Calculated properties

| crystal | space group | case | method | remark | Fermi-contact hyperfine coupling a for silicon-29 [MHz] | anisotropic ²⁹Si hyperfine constant b (A∥ = a + 2b) [MHz] |
|---|---|---|---|---|---|---|
| diamond cubic silicon | - | tin–carbon defect pair (Sn_Si–Cᵢ), charge +1, spin 1/2, about Cs symmetry, nucleus: Si with 4 Si at 2.33 to 2.36 Å, 3.39 Å from the atom with the most spin, mean of 2 alike | HSE06 | sensitive to the k-mesh; the isotropic part lacks core polarization | -23.3 | -5.33 |
| 4H-silicon carbide | P6₃mc | magnesium–vacancy defect pair (Mg_Si–V_Si), 4H polytype, charge +1, spin 3/2, on the quasi-cubic site of Si and the quasi-cubic site of Si, about C1 symmetry, nucleus: Si with 4 C at 1.84 to 1.89 Å, 1.84 Å from the atom with the most spin | PBEsol on HSE06 geometries | a state with opposed spins is lower; the ground state is unsure; the isotropic part lacks core polarization | 9.22 | 0.18 |